{"formula": "Li5PS", "sg": "P4/mmm", "xc": "the RPA on the volume (on PBEsol's orbitals)", "RPA equilibrium volume [Å^3/atom]": 13.99}